DFT results

Calculations on Zr3Tc2Cu (space group P4/mmm) with DFT (r2SCAN) yield a states at the Fermi level per eV per atom of its element (Zr 4d) of 0.80, a states at the Fermi level per eV per atom of its element (Tc 4d) of 0.42 and a states at the Fermi level per eV per atom of its element (Cu 3d) of 0.26.
With DFT (r2SCAN), we obtain for orthorhombic RuCo5Mn6 (space group Immm, #71) a states at the Fermi level per eV per atom of its element (Mn 3d) of 0.64, a states at the Fermi level per eV per atom of its element (Co 3d) of 0.61 and a states at the Fermi level per eV per atom of its element (Ru 4d) of 2.08.
With DFT (r2SCAN), we obtain for monoclinic Ga5Fe2Y4 (space group P2/m, #10) a states at the Fermi level per eV per atom of its element (Y 4d) of 0.66, a states at the Fermi level per eV per atom of its element (Fe 3d) of 0.69, a states at the Fermi level per eV per atom of its element (Ga 4s) of 0.033 and a states at the Fermi level per eV per atom of its element (Ga 4p) of 0.33.
Calculations on tetragonal Al2Pd9Sc (space group P4/mmm, #123) with DFT (r2SCAN) yield a states at the Fermi level per eV per atom of its element (Sc 3d) of 0.36, a states at the Fermi level per eV per atom of its element (Pd 4d) of 0.68 and a states at the Fermi level per eV per atom of its element (Al 3p) of 0.13.
With r2SCAN+rVV10, we obtain for monoclinic WTa2Te6 (space group C2/m, #12) a states at the Fermi level per eV per atom of its element (Ta 5d) of 0.30, a states at the Fermi level per eV per atom of its element (W 5d) of 0.43, a states at the Fermi level per eV per atom of its element (Te 5s) of 0.007 and a states at the Fermi level per eV per atom of its element (Te 5p) of 0.18.
Calculations on tetragonal Bi2AlTi4 (space group I4/mcm, #140) with DFT (r2SCAN) yield a states at the Fermi level per eV per atom of its element (Ti 3d) of 0.74, a states at the Fermi level per eV per atom of its element (Al 3p) of 0.071, a states at the Fermi level per eV per atom of its element (Bi 6s) of 0.011 and a states at the Fermi level per eV per atom of its element (Bi 6p) of 0.15.
With DFT (r2SCAN), we obtain for orthorhombic GaY6Si2 (space group Immm, #71) a states at the Fermi level per eV per atom of its element (Y 4d) of 0.80, a states at the Fermi level per eV per atom of its element (Ga 4s) of 0.019, a states at the Fermi level per eV per atom of its element (Ga 4p) of 0.15 and a states at the Fermi level per eV per atom of its element (Si 3p) of 0.14.
Calculations on rhombohedral Bi4SnLa8Te3 (space group R-3m, #166) with r2SCAN+rVV10 yield a states at the Fermi level per eV per atom of its element (Te 5s) of 0.002 and a states at the Fermi level per eV per atom of its element (Te 5p) of 0.045.
With DFT (r2SCAN), we obtain for monoclinic Tc2Sr2Si2C (space group C2/m, #12) a states at the Fermi level per eV per atom of its element (Sr 4d) of 0.39, a states at the Fermi level per eV per atom of its element (Tc 4d) of 1.11, a states at the Fermi level per eV per atom of its element (Si 3p) of 0.25 and a states at the Fermi level per eV per atom of its element (C 2p) of 0.13.
Calculations on tetragonal GaRu3Ta2 (space group P4/mmm, #123) with DFT (r2SCAN) yield a states at the Fermi level per eV per atom of its element (Ta 5d) of 0.81, a states at the Fermi level per eV per atom of its element (Ru 4d) of 0.57, a states at the Fermi level per eV per atom of its element (Ga 4s) of 0.058 and a states at the Fermi level per eV per atom of its element (Ga 4p) of 0.047.
Calculations on La2Co3CuGe4 (space group P-4m2) with DFT (r2SCAN) yield a states at the Fermi level per eV per atom of its element (La 5d) of 0.60, a states at the Fermi level per eV per atom of its element (La 4f) of 0.088, a states at the Fermi level per eV per atom of its element (Co 3d) of 1.06, a states at the Fermi level per eV per atom of its element (Cu 3d) of 0.089, a states at the Fermi level per eV per atom of its element (Ge 4s) of 0.024 and a states at the Fermi level per eV per atom of its element (Ge 4p) of 0.34.
With DFT (r2SCAN), we obtain for SrCaAg3 (space group Cmcm) a states at the Fermi level per eV per atom of its element (Sr 4d) of 0.53, a states at the Fermi level per eV per atom of its element (Ca 3d) of 0.48 and a states at the Fermi level per eV per atom of its element (Ag 4d) of 0.028.
With DFT (r2SCAN), we obtain for La7Rh4Pt (space group Cm) a states at the Fermi level per eV per atom of its element (La 5d) of 0.74, a states at the Fermi level per eV per atom of its element (La 4f) of 0.071, a states at the Fermi level per eV per atom of its element (Rh 4d) of 0.14 and a states at the Fermi level per eV per atom of its element (Pt 5d) of 0.061.
Calculations on hexagonal Rh3RuLa2 (space group P63/mmc, #194) with DFT (r2SCAN) yield a states at the Fermi level per eV per atom of its element (La 5d) of 0.25, a states at the Fermi level per eV per atom of its element (La 4f) of 0.045, a states at the Fermi level per eV per atom of its element (Ru 4d) of 0.85 and a states at the Fermi level per eV per atom of its element (Rh 4d) of 0.37.
Calculations on Li2SrCu2As2 (space group R-3m) with DFT (r2SCAN) yield a states at the Fermi level per eV per atom of its element (Sr 4d) of 0.26, a states at the Fermi level per eV per atom of its element (Cu 3d) of 0.037, a states at the Fermi level per eV per atom of its element (As 4s) of 0.002 and a states at the Fermi level per eV per atom of its element (As 4p) of 0.089.
Calculations on rhombohedral Zr3Hf8 (space group R-3m, #166) with DFT (r2SCAN) yield a states at the Fermi level per eV per atom of its element (Hf 5d) of 1.12 and a states at the Fermi level per eV per atom of its element (Zr 4d) of 1.20.
Calculations on Ba3TiTa2O9 (space group P-1) with r2SCAN+U yield a states at the Fermi level per eV per atom of its element (Ba 5d) of 0.003, a states at the Fermi level per eV per atom of its element (Ti 3d) of 0.38, a states at the Fermi level per eV per atom of its element (Ta 5d) of 0.037 and a states at the Fermi level per eV per atom of its element (O 2p) of 0.006.
Calculations on orthorhombic Zn2Au3Mg2 (space group Cmmm, #65) with DFT (r2SCAN) yield a states at the Fermi level per eV per atom of its element (Au 5d) of 0.047 and a states at the Fermi level per eV per atom of its element (Zn 3d) of 0.004.
With DFT (r2SCAN), we obtain for La2Ni5C3 (space group P4/mbm) a states at the Fermi level per eV per atom of its element (La 5d) of 0.18, a states at the Fermi level per eV per atom of its element (La 4f) of 0.018, a states at the Fermi level per eV per atom of its element (Ni 3d) of 0.24 and a states at the Fermi level per eV per atom of its element (C 2p) of 0.12.
With DFT (r2SCAN), we obtain for CrMnP2 (space group Pmc21) a states at the Fermi level per eV per atom of its element (Cr 3d) of 0.52, a states at the Fermi level per eV per atom of its element (Mn 3d) of 0.75 and a states at the Fermi level per eV per atom of its element (P 3p) of 0.21.
With DFT (r2SCAN), we obtain for cubic AlPdSc4 (space group F-43m, #216) a states at the Fermi level per eV per atom of its element (Sc 3d) of 0.92, a states at the Fermi level per eV per atom of its element (Pd 4d) of 0.088 and a states at the Fermi level per eV per atom of its element (Al 3p) of 0.29.
With DFT (r2SCAN), we obtain for LaRuSn (space group Pnma) a states at the Fermi level per eV per atom of its element (La 5d) of 0.51, a states at the Fermi level per eV per atom of its element (La 4f) of 0.067, a states at the Fermi level per eV per atom of its element (Ru 4d) of 0.73, a states at the Fermi level per eV per atom of its element (Sn 5s) of 0.025 and a states at the Fermi level per eV per atom of its element (Sn 5p) of 0.38.
With DFT (r2SCAN), we obtain for orthorhombic PdLa5 (space group Cmmm, #65) a states at the Fermi level per eV per atom of its element (La 5d) of 1.15, a states at the Fermi level per eV per atom of its element (La 4f) of 0.13 and a states at the Fermi level per eV per atom of its element (Pd 4d) of 0.18.
With DFT (r2SCAN), we obtain for cubic HgDy (space group Pm-3m, #221) a states at the Fermi level per eV per atom of its element (Dy 5d) of 1.08 and a states at the Fermi level per eV per atom of its element (Hg 5d) of 0.036.
Calculations on tetragonal InZn2Au2 (space group P4/mbm, #127) with DFT (r2SCAN) yield a states at the Fermi level per eV per atom of its element (Au 5d) of 0.066, a states at the Fermi level per eV per atom of its element (Zn 3d) of 0.005, a states at the Fermi level per eV per atom of its element (In 5s) of 0.073 and a states at the Fermi level per eV per atom of its element (In 5p) of 0.39.
With DFT (r2SCAN), we obtain for tetragonal PdIrLa2P2O2 (space group P-4m2, #115) a states at the Fermi level per eV per atom of its element (La 5d) of 0.18, a states at the Fermi level per eV per atom of its element (La 4f) of 0.050, a states at the Fermi level per eV per atom of its element (Ir 5d) of 1.18, a states at the Fermi level per eV per atom of its element (Pd 4d) of 0.50, a states at the Fermi level per eV per atom of its element (P 3p) of 0.54 and a states at the Fermi level per eV per atom of its element (O 2p) of 0.030.
Calculations on monoclinic GaCo2Ge2 (space group C2/c, #15) with DFT (r2SCAN) yield a states at the Fermi level per eV per atom of its element (Co 3d) of 0.53, a states at the Fermi level per eV per atom of its element (Ga 4s) of 0.024, a states at the Fermi level per eV per atom of its element (Ga 4p) of 0.086, a states at the Fermi level per eV per atom of its element (Ge 4s) of 0.017 and a states at the Fermi level per eV per atom of its element (Ge 4p) of 0.093.
With DFT (r2SCAN), we obtain for Co5Ni4Ir (space group P1) a states at the Fermi level per eV per atom of its element (Co 3d) of 0.70, a states at the Fermi level per eV per atom of its element (Ni 3d) of 0.65 and a states at the Fermi level per eV per atom of its element (Ir 5d) of 0.52.
With DFT (r2SCAN), we obtain for Heusler InAu2Pr a states at the Fermi level per eV per atom of its element (Pr 5d) of 0.61, a states at the Fermi level per eV per atom of its element (Au 5d) of 0.077, a states at the Fermi level per eV per atom of its element (In 5s) of 0.025 and a states at the Fermi level per eV per atom of its element (In 5p) of 0.51.
With DFT (r2SCAN), we obtain for orthorhombic Ag4LaSr (space group Immm, #71) a states at the Fermi level per eV per atom of its element (Sr 4d) of 0.74, a states at the Fermi level per eV per atom of its element (La 5d) of 1.86, a states at the Fermi level per eV per atom of its element (La 4f) of 0.18 and a states at the Fermi level per eV per atom of its element (Ag 4d) of 0.039.
With DFT (r2SCAN), we obtain for orthorhombic ReTm2B6 (space group Pbam, #55) a states at the Fermi level per eV per atom of its element (Tm 5d) of 0.15, a states at the Fermi level per eV per atom of its element (Re 5d) of 0.82 and a states at the Fermi level per eV per atom of its element (B 2p) of 0.083.
With DFT (r2SCAN), we obtain for orthorhombic Ga2Sr2Ge3 (space group Cmcm, #63) a states at the Fermi level per eV per atom of its element (Sr 4d) of 0.28, a states at the Fermi level per eV per atom of its element (Ga 4s) of 0.13, a states at the Fermi level per eV per atom of its element (Ga 4p) of 0.23, a states at the Fermi level per eV per atom of its element (Ge 4s) of 0.059 and a states at the Fermi level per eV per atom of its element (Ge 4p) of 0.27.